Formula & Space group & System & Theory & Remark & Result \\
\hline
OH-functionalized amorphous SiO$_2$ at 4.1 OH/nm² & - & etch step (*O)Si(OH)3 + H2O(g) → *OH + Si(OH)4(g) (H2O breaking the last Si-O back bond; once the site has reacted with 2 H2O), Si site, reactant r(Si-O) = 1.62, 1.63, 1.63, 1.63 Å, rupture of the 1.63 Å bond, A$_{cell}$ = 1.45 nm² & HSE06-D3(BJ)//r²SCAN+rVV10 with a ωB97M-V cluster correction & r2SCAN+rVV10 missed its lab check on barriers; a higher saddle may lie on the way; one patch of a glass that a learned potential made; one site of one small amorphous model; the surface is metastable, as it has a lower form & E$_a$ (from the adsorbed state) 1.70 eV; TS energy relative to isolated reactants 1.07 eV; reverse barrier height measured from the adsorbed product state 1.03 eV \\
pair of neutral Nb and Pd atoms in vacuum & - & lowest state found, referenced to the free atoms & scalar-relativistic ωB97M-V & not checked against measurements & pair potential V(r) at r = 0.7 Å 922.1 eV; pair potential V(r) at r = 0.8 Å 541.6 eV; pair potential V(r) at r = 0.9 Å 318.8 eV; pair potential V(r) at r = 1 Å 191.7 eV; pair potential V(r) at r = 1.1 Å 117.4 eV; pair potential V(r) at r = 1.2 Å 72.18 eV \\
AlN(10$\bar{1}$0) passivated with one NH$_2$ group on every outermost Al and one H atom on every outermost N & - & band of the less bonded N-H stretch of hydrogen-bonded NH2 bonded to Al (one mode per cell) at the reacting site after the step N-H* + SiMe3(NMe2) → N-SiMe3* + HNMe2, cell area 0.9 nm² & DFT (PBEsol) & the product may have lower forms & d$_{avg}$ of the bonds involved in the stretching mode 1.022 Å \\
C15b Laves phase MgCu$_4$Sn & - & r2SCAN-optimized geometry & hybrid DFT (HSE06) & - & product of bulk resistivity and electron mean free path, ρ₀λ, for constant mean free path 24.0 ×10⁻¹⁶ Ω m² \\
β-Si$_3$N$_4$(0001) with NH$_2$ and NH coverages of 6.0 and 6.0 nm⁻² & - & band of the scissor of NH2 bonded to Hf and Si (3 modes per cell) at the reacting site before the step N-HfCl3* + NH3 → N-HfCl2(NH2)* + HCl (earlier: HfCl4 binds at N-H and loses Cl as HCl), cell area 1.5 nm² & r²SCAN+rVV10 & such values missed their lab check in r2SCAN+rVV10 & harmonic band position averaged over modes with intensities as weights 1564 1/cm; harmonic band position after H → D exchange 1157 1/cm \\
the gas-phase dissociative electron attachment e⁻ + HfCpMe2 → HfCpMe + CH3⁻ & - & - & PBE0-D3(BJ)//ωB97X-D3(BJ) & not checked against measurements & thermochemical threshold at 0 K 3.19 eV \\
non-crystalline InGaZnO$_4$ & - & O atom (neighbours Zn at 1.99 Å (which has 4 O), In at 2.01 Å (5 O), In at 2.18 Å (6 O); 3.32 Å from the defect) at an O vacancy (charge 0; the missing O was bonded to 1 In and 3 Zn; nearest metals Zn at 1.6 Å, In at 1.7 Å, Zn at 1.8 Å, Zn at 2.8 Å and Zn at 3.3 Å) & HSE06 ΔSCF on r²SCAN geometries & not checked against measurements; a learned potential made the glass; includes a lasting rearrangement of the glass & E$_B$(O 1s) − ⟨E$_B$(O 1s, defect-free film)⟩ -0.56 eV \\
monoclinic P21/c Hf$_{0.5}$Zr$_{0.5}$O$_2$ with 12.5% cation-site Er doping and 3.12% of O sites vacant for charge compensation & - & zero stress, one Hf$_{14}$Zr$_{14}$Er$_4$O$_{62}$ special quasirandom structure (SQS) & r²SCAN+rVV10 & not checked against measurements & Hill average of the bulk modulus, K$_H$ 185 GPa; isotropic aggregate shear modulus, (G$_V$ + G$_R$)/2 89 GPa \\
zinc-blende InAs & F-43m & C on As's site, charge -1, no free-carrier scattering, 1e20 defects/cm³, 300 K, relaxation-time approximation & r²SCAN + T-matrix and Boltzmann transport & this method missed its lab check on dopants that give free carriers; the defect's scattering is probably a little low; the host's gap nearly or wholly closes in this functional & phonon frequency at 50% thermal conductivity accumulation 0.98 THz; phonon mean free path ℓ at which the normalised accumulated κ is 50% 390 nm \\
interface between hcp Os(0001) and bcc W(110) & - & layers listed bottom to top, 15:14 commensurate supercell, up to 1% strain, close-packed directions misaligned by 11° between successive crystals & r²SCAN + Landauer transport & this method missed its lab check; an idealized interface & specific resistance 1.25 fΩ m²; mean probability of electron backscattering into the lower Os for incidence from that side 68.3 %; mean electron reflection probability for incidence from the upper W 44.6 %; Landauer G/A 0.4530 ×10¹⁵ S/m² \\
Si$_{44}$N$_{62}$H$_{26}$ supercell representing amorphous SiN:H with 20 at% H & - & one HF molecule & r²SCAN on r²SCAN+rVV10 geometries & not checked against measurements; the glass is a bond-switching model; for the intact gas, which may also react with the glass; may be too low, as a cell with no path isn't counted; in some cells one of the path's saddles is unconfirmed, so the barrier may be too low & gas permeation barrier, taken as the maximum insertion energy along the easiest path through the glass with respect to the free gas (median of 3 supercells) 0.35 eV; overall diffusion barrier along the optimal minimum-energy path (MEP) through the glass, referenced to the lowest-energy site (3-cell median) 0.97 eV \\
H-terminated Si(100)-(2×1), one H per dimer atom & - & etch step (*Si)2(*SiH)SiF + HF(g) + HF(g) → (*Si)2SiF2 + *SiH2 + HF(g) (HF breaking the Si-Si dimer bond, with a second HF as the proton's relay), 1.18 nm² surface cell & RPBE//r²SCAN+rVV10 & not checked against measurements; a better way to the gas may need less; other bonds change too; the product probably lies well above its usual form & ΔE$_{des}$ of the gaseous product 0.09 eV \\
elementary step HCOOH* → HCO* + OH* on Mo(110) at an F precoverage of 7.1 nm⁻² & - & surface cell area 1.12 nm² & optB88-vdW//rev-vdW-DF2 & not checked against measurements; the layer rearranges into a higher form than its reference, and a lower one may exist & reaction energy with each species adsorbed separately -1.14 eV \\
alpha-Al$_2$O$_3$ & R$\bar{3}$c & nickel interstitial, charge 0, atom: Al with 5 O at 1.77 to 2.05 Å and 1 Ni at 2.15 Å, 2.2 Å from the defect & DFT (r2SCAN) & - & net Bader charge on Al in the ground state 2.46 e; defect-induced change in the Bader charge on aluminum -0.06 e \\
amorphous indium gallium zinc oxide with an atomic ratio of In:Ga:Zn = 4:2:3 & - & In atom (bonded to 5 O; 3.01 Å from the defect) at interstitial H (charge +1; as a hydroxyl; nearest metals Zn at 2.5 Å, Zn at 2.5 Å, In at 2.5 Å, Ga at 2.8 Å and Ga at 2.8 Å) & HSE06 on r²SCAN geometries & such values missed their lab check, which had only other elements; a learned potential made the glass & quadrupole coupling constant C_Q of ¹¹⁵In 376 MHz \\
amorphous indium gallium zinc oxide with an atomic ratio of In:Ga:Zn = 1:3:2 & - & In atom (with a share of the trapped electrons; neighbours O at 2.12, 2.15, 2.20 and 2.25 Å; nearest metal Ga at 2.64 Å; 2.21 Å from the defect) at an O vacancy (charge 0; the missing O was bonded to 3 In and 1 Ga; nearest metals Ga at 1.7 Å, In at 2.2 Å, In at 2.5 Å, In at 2.6 Å and Zn at 3.1 Å) & DFT (r2SCAN) & not checked against measurements; a learned potential made the glass; with the core hole its sign may differ & initial-state In 1s core-level binding energy shift relative to the In average in the defect-free film 0.09 eV; initial-state indium 1s core-electron binding energy minus that of the same atom without the defect 0.08 eV \\